HSE06 on r2SCAN geometries predicts that an In atom (bonded to 5 O; 2.99 Å from the defect) at interstitial H (charge -1; as a hydroxyl; nearest metals Ga at 2.5 Å, Ga at 2.6 Å, In at 2.8 Å, In at 3.0 Å and In at 3.1 Å) in amorphous In-Ga oxide (In:Ga = 1:2) (remark: such values missed their lab check, which had only other elements; a learned potential made the glass; metals trap two of the electrons, and in HSE06 such forms are almost never as stable as charge +1; includes a lasting rearrangement of the glass) has a ¹¹⁵In quadrupolar coupling constant C_Q of 209 MHz.
HSE06 on r2SCAN geometries gives an In atom (bonded to 5 O; to 6 O without the defect; 2.75 Å from the defect) at interstitial H (charge -1; as a hydroxyl; nearest metals Ga at 2.4 Å, In at 2.5 Å, In at 2.7 Å, In at 2.7 Å and In at 2.8 Å) in amorphous In-Ga oxide (In:Ga = 2:1) (remark: such values missed their lab check, which had only other elements; a learned potential made the glass; metals trap two of the electrons, and in HSE06 such forms are almost never as stable as charge +1) a ¹¹⁵In quadrupolar coupling constant C_Q of 200 MHz.